r2SCAN+rVV10 gives Cd2Cl2S in P-3m1, no. 164 an enthalpy of formation of -1.15 eV/atom. r2SCAN meta-GGA gives Al2MnSi in P4/nmm, no. 129 an enthalpy of formation of -0.14 eV/atom. r2SCAN meta-GGA gives Mo26Sc in Im-3m, no. 229 an enthalpy of formation of 0.00 eV/atom. HSE06 hybrid DFT predicts that Al6Ca4O14 in R3m, no. 160 has an enthalpy of formation of -3.02 eV/atom.